Computed values

Within DFT (r2SCAN), tin incorporated on the niobium sublattice (Sn_Nb) (site 3 of 7) in Ti3Nb13 (Amm2) (1-in-26 replacement) is found to have a unit cell dimension a of 6.600 Å, a b lattice parameter of 9.366 Å, a unit-cell edge length c of 9.271 Å, an avg. dopant–NN distance (8 neighbors) of 2.920 Å and a change in cell volume per atom of 0.356 %. a BaCa2Mg2In2(11-20) slab (R-3m) (thickness t = 12.7 Å) was studied in DFT (r2SCAN), where its WF equals 3.36 eV.